First-principles data

| Crystal | Symmetry | Case | Method | Remark | Result |
|---|---|---|---|---|---|
| ZrTi$_3$Si$_4$ | P2$_1$/m | uniaxial [010] strain of +2.25% | PET-MAD-S 1.6 (machine-learned potential) | - | strain energy per atom 4.646 meV/atom; uniaxial stress (tension positive) 4.072 GPa |
| CdHgSeTe | Pmm2 | under biaxial strain of -3% in the (001) plane | revPBE+D3(BJ) | - | strain energy per atom 6.061 meV/atom; average in-plane normal stress (+ tensile, − compressive) -1.048 GPa |
| VCoSi | F-43m | under biaxial strain of +3% in the (001) plane | r2SCAN meta-GGA | - | strain energy per atom 26.82 meV/atom; average in-plane normal stress (+ tensile, − compressive) 10.62 GPa |
| In$_2$AlP$_3$ | P3m1 | under biaxial strain of +2% in the (11-20) plane | DFT (PBE) | - | strain energy per atom 8.051 meV/atom; average in-plane normal stress (+ tensile, − compressive) 2.600 GPa |
| Sn$_9$Si$_3$O$_{16}$ | C222 | under biaxial strain of -3% in the (001) plane | PET-MAD-S 1.6 (machine-learned potential) | - | strain energy per atom 16.01 meV/atom; average in-plane normal stress (+ tensile, − compressive) -6.405 GPa |
| Ti3MoS7Se | P3m1 | +2.4% uniaxial strain along [11-20] | PBE+D3(BJ) | - | strain energy per atom 4.210 meV/atom; uniaxial stress (tension positive) 3.177 GPa |
| WTiO$_4$ | Cmmm | uniaxial [001] strain of +2.25% | PBE+U | doubtful: it includes the strain energy of another functional's geometry | strain energy per atom -9.297 meV/atom |
| BaSrHf2O6 | P4/mmm | ε_biax = +2% in the (100) plane, all other strains zero | PET-OMat-S (machine-learned potential) | - | strain energy per atom 13.51 meV/atom; average in-plane normal stress (+ tensile, − compressive) 7.059 GPa |
| SiGe$_3$ | P-4m2 | under biaxial strain of -1% in the (001) plane | DFT (PBEsol) | - | strain energy per atom 1.953 meV/atom; average in-plane normal stress (+ tensile, − compressive) -1.441 GPa |
| AuTe2I | Pmma | uniaxial strain ∥ [001]: +1% | r2SCAN meta-GGA | - | strain energy per atom 0.352 meV/atom; uniaxial stress (tension positive) 0.365 GPa |
| ScBa$_2$NbO$_6$ | P4/mmm | (001) plane strained biaxially by +4.5%, remaining dimensions unchanged | DFT (PBEsol) | - | strain energy per atom 59.31 meV/atom; average in-plane normal stress (+ tensile, − compressive) 13.80 GPa |
| Ge$_5$Si$_3$ | Cm | under biaxial strain of -1.5% in the (001) plane | DFT (PBE) | - | strain energy per atom 5.281 meV/atom; average in-plane normal stress (+ tensile, − compressive) -2.549 GPa |
| Cu$_4$Zn$_4$AsP$_3$ | P-43m | (001) plane strained biaxially by +3%, remaining dimensions unchanged | r²SCAN+rVV10 | doubtful | strain energy per atom 17.10 meV/atom |
| SnSiGe$_2$O$_8$ | P-1 | under biaxial strain of -0.5% in the (001) plane | rigid-ion Morse (force field) | - | strain energy per atom 0.755 meV/atom; average in-plane normal stress (+ tensile, − compressive) -2.505 GPa |
| YSc$_4$N$_5$ | R-3m | uniaxial [0001] strain of -0.5% | MACE-MPA-0+D3(BJ) (machine-learned potential) | - | strain energy per atom 0.366 meV/atom; uniaxial stress (tension positive) -1.984 GPa |
| WMoTe$_4$ | P-6m2 | under biaxial strain of +0.8% in the (0001) plane | DFT-LDA | - | strain energy per atom 1.399 meV/atom; average in-plane normal stress (+ tensile, − compressive) 1.325 GPa |